Simulation summary

r2SCAN run on rhombohedral magnesium metagermanate [R-3c] finished: modulus of rigidity = 60 GPa, E-modulus = 152 GPa
r²SCAN+rVV10 run on monoclinic molybdenum monosulfide [Pm], nonmagnetic calculation finished: crystallographic density D_x = 6.21 g cm⁻³, atomization energy per atom = 5.21 eV atom⁻¹, electronic density of states at the Fermi level N(E_F) = 0.145 per eV per atom
PBEsol run on cubic Ni7Zn [Fm-3m] finished: crystallographic density D_x = 9.32 g cm⁻³, electronic density of states at the Fermi level N(E_F) = 1.21 per eV per atom
r²SCAN+rVV10 fit to orders run on Cd2Zn5Fe2S10 [P21], transition: Curie finished: Curie temperature T_C in the mean-field approximation (energy-mapping method) = 1599 K, θ_CW (fit to energies of magnetic configurations) = -2389 K
r²SCAN+U run on rhombohedral MnTe6O13 [R-3] finished: crystallographic density D_x = 5.77 g cm⁻³, ΔE vs. competing phases = -1 meV/atom
r2SCAN run on Ba6Ni3ScHfOsO18 [R3m] finished: compression modulus = 142 GPa
r2SCAN run on (221)-oriented tetragonal Nb4BeSi surface [P4/mcc] finished: E_surf = 2.83 J/m2
r2SCAN run on GaZr3N5 [P21/m], no spin finished: formation energy from the elements = -1.50 eV atom⁻¹